Computed values

gas-phase reaction InEt3 + HF → InEt2F + C2H6 by CCSD(T)//PBE0-D3(BJ) (remark: not checked against measurements; the reactants first form a complex; the barrier from the reactants' complex may be much higher) → activation enthalpy at 298 K (one step, from separated reactants) 3.3 kJ/mol
gas-phase reaction SiH3I → SiHI + H2 by ωB97M(2)//PBE0-D3(BJ) (remark: the same calculation in ωB97M-V missed its lab check on main-group barriers) → activation enthalpy at 298 K (one step) 255.7 kJ/mol
gas-phase reaction SiMe3(NEt2) + HF → SiMe2F(NEt2) + CH4 by ωB97M(2)//PBE0-D3(BJ) (remark: not checked against measurements; the barrier from the reactants' complex may be much higher) → activation enthalpy at 298 K (one step, from separated reactants) 134.9 kJ/mol
gas-phase reaction ZnMe(tBu) → ZnHMe + Me2C=CH2 by PBE0-D3(BJ) (remark: not checked against measurements) → activation enthalpy at 298 K (one step) 189.0 kJ/mol, activation entropy at 298 K and 1 bar (one step) 10 J/(mol K)
gas-phase reaction Ru(tmm)(CO)2 + Si(NH2)(OSiH3)3 → RuH(NHSi(OSiH3)3)(tmm)(CO)2, second reactant: a molecular model of an amino group on oxide; surface modeled: silicon oxynitride; tmm: trimethylenemethane by ωB97M-V//ωB97X-D3(BJ) (remark: not checked against measurements; the saddle lies below the product) → activation enthalpy at 298 K (from separated reactants, singlet path) 69.9 kJ/mol
gas-phase reaction InMe2(OtBu) → InMe2(OH) + Me2C=CH2 by CCSD(T)//PBE0-D3(BJ) (remark: not checked against measurements) → activation enthalpy at 298 K (one step) 252.1 kJ/mol
the gas-phase ligand exchange SiH3N(CH3)2 + AlCl3 → SiH2ClN(CH3)2 + AlHCl2 by PBE0-D3(BJ)//ωB97X-D3(BJ) (remark: not checked against measurements; the saddle lies below the separated products) → activation enthalpy at 298 K (from separated reactants, singlet path) 7.5 kJ/mol
formation of Cu(C₂H₅)(acac) and Zn(C₂H₅)(acac) from Cu(acac)2 and Zn(C₂H₅)₂ by gas-phase ligand exchange, acac: acetylacetonate by r2SCAN-D4//ωB97X-D3(BJ) (remark: not checked against measurements; the saddle lies below the separated products) → activation enthalpy at 298 K (from separated reactants, doublet path) -26.1 kJ/mol
gas-phase reaction SnMe3(tBu) → SnHMe3 + Me2C=CH2 by CCSD(T)//PBE0-D3(BJ) (remark: not checked against measurements) → activation enthalpy at 298 K (one step) 334.9 kJ/mol
the gas-phase protolysis Rh(CH2CHCH2)3 + HN(CH3)2 → Rh(CH2CHCH2)2(N(CH3)2) + CH3CHCH2 by r2SCAN-D4//ωB97X-D3(BJ) (remark: the same calculation in ωB97M-V missed its lab check on activation energies; the saddle lies below the separated products) → activation enthalpy at 298 K (from separated reactants, singlet path) 48.9 kJ/mol
gas-phase reaction WO2F2 + NH3 → WO2F(NH2) + HF by ωB97M(2)//PBE0-D3(BJ) (remark: not checked against measurements; the saddle lies below the separated products; the barrier from the reactants' complex may be much higher) → activation enthalpy at 298 K (one step, from separated reactants) 29.0 kJ/mol
gas-phase reaction PH2(NEt2) → PH3 + EtN=CHMe by r2SCAN-D4//PBE0-D3(BJ) (remark: not checked against measurements) → activation enthalpy at 298 K (one step) 292.8 kJ/mol
the gas-phase reaction SiH3(OEt) → SiH3(OH) + C2H4 by ωB97M-V//PBE0-D3(BJ) (remark: not checked against measurements) → activation enthalpy at 298 K (one step) 262.0 kJ/mol, Gibbs energy of activation at 298 K and 1 bar (one step) 260 kJ/mol, Gibbs energy of activation at 500 K and 1 bar (one step) 258 kJ/mol, Gibbs energy of activation at 700 K and 1 bar (one step) 256 kJ/mol
ligand redistribution TaF₅(g) + SiH(CH₃)₃(g) → TaHF₄(g) + SiF(CH₃)₃(g) by ωB97M-V//ωB97X-D3(BJ) (remark: not checked against measurements) → activation enthalpy at 298 K (from separated reactants, singlet path) 40.8 kJ/mol
gas-phase reaction GaMe2(NHtBu) → GaMe2(NH2) + Me2C=CH2 by CCSD(T)//PBE0-D3(BJ) (remark: not checked against measurements) → activation enthalpy at 298 K (one step) 296.4 kJ/mol
gas-phase reaction HfCp2Cl2 + cyclo[NHSiH2NHSiH2] → Hf(cyclo[NSiH2NHSiH2])Cp2Cl + HCl, second reactant: a molecular model of a silazane ring of two Si; surface modeled: silicon nitride by PW6B95-D3(BJ)//ωB97X-D3(BJ) (remark: not checked against measurements; the saddle lies below the separated products; a structure keeps a stray imaginary mode) → activation enthalpy at 298 K (from separated reactants, singlet path) 26.8 kJ/mol